r²SCAN+D3(BJ)-ATM predicts that P substituting for Se (3-fold site) in Bi2Se3O10 in C2/c (1 in 6) has an energy of substitution of -3.85 eV.
DFT (r2SCAN) predicts that Pb substituting for Bi (4-fold site) in Ba2Pd4SbBi3 in C222 (1 in 9) has an energy of substitution of 0.10 eV.
mTASK gives Te substituting for I in PbBrI in R-3m (1 in 8) a M$_{tot}$ per cell of 1.006 Bohr magnetons and a largest local spin magnetic moment μ$_{spin}$ of 0.316 Bohr magnetons.
DFT (r2SCAN) predicts that a (010) slab of calcium silver gallium nitride Ca$_2$AgGaN in P2$_1$/m, monoclinic (5.4 Å thick film) has a mean distance to the closest neighbouring atom of 2.233 angstrom, a slab thickness between the outermost nuclei of 4.117 angstrom and a shortest interatomic distance of 1.861 angstrom.
BEEF-vdW predicts that a Si-on-Ga substitution in magnesium ruthenium gallium boride Mg$_3$Ru$_3$Ga$_2$B in P31m, trigonal (substituted fraction x = 1/6) (remark: doubtful: it includes the strain energy of another functional's geometry) has an energy of substitution of -0.31 eV.
HSE06+D3 predicts that NbS$_2$H in R3m, rhombohedral has a V/N of 14.8 A^3/atom.
HSE12s gives the zirconium titanium germanide ZrTi$_6$Ge$_4$ in R$\bar{3}$m, rhombohedral a near-Fermi-level density of states (DOS, window half-width ≈ 0.4 eV) of 0.696 states/eV per atom.
hybrid DFT (HSE06) gives a Te-on-As substitution (site 1 of 2) in Ga$_4$As$_3$Bi in C2, monoclinic (substituted fraction x = 1/18) a calculated energy separation between the highest filled and lowest empty states of 0.000 eV.
In experiments on undoped BN (hexagonal, P63/mmc), the band gap is 5.95 eV (single crystal, direct, estimated from experiment). r²SCAN+rVV10 predicts that a Pb-on-B substitution in h-boron nitride in P6$_3$/mmc, hexagonal (substituted fraction x = 1/24) has a calculated largest energy gap near the Fermi level of 3.340 eV and a calculated energy separation between the highest filled and lowest empty states of 0.000 eV.
DFT (r2SCAN) predicts that a neutral Y vacancy defect (6-fold site) in yttrium zirconium nitride Y$_3$Zr$_2$N$_4$ in P$\bar{3}$m1, trigonal (36-atom simulation cell, with respect to the elemental phases) has an E$_{form}$ of 4.23 eV.
hybrid DFT (HSE06) gives ordered Pb$_2$Sn$_{0.5}$Ge$_{0.5}$Br$_6$ in C2/m, monoclinic (remark: doubtful: it includes the strain energy of another functional's geometry) a formation energy referenced to the R$\bar{3}$m phases of Pb$_2$SnBr$_6$ and Pb$_2$GeBr$_6$ of -0.871 meV per atom.
DFT-PBEsol gives Hf substituting for Zr in ZrPdAg in P4/nmm (1 in 8) a near-Fermi-level density of states (DOS, window half-width ≈ 0.4 eV) of 0.616 states/eV per atom.
DFT-PBEsol gives a neutral F interstitial in Ba3Nb2TiO9 in P-3m1 (30-atom cell, from the pure elements) an E$_{form}$ of -0.75 eV.
hybrid DFT (HSE06) predicts that HfAg4 in I4/mmm has a V/N of 18.5 A^3/atom.
PET-OMat-S (machine-learned potential) gives a (101) slab of cobalt digermanide (CoGe$_2$) in I4/mcm, tetragonal (9.4 Å thick film) an E$_{surf}$ of 0.94 J/m2.
DFT-PBEsol gives a (100) slab of intermetallic CoNi$_4$ in C2/m, monoclinic (10.6 Å thick film) a near-Fermi-level density of states (DOS, window half-width ≈ 0.2 eV) of 1.405 states/eV per atom, a spin polarisation near the Fermi level of -77.38 % and a largest local spin magnetic moment μ$_{spin}$ of 1.783 Bohr magnetons.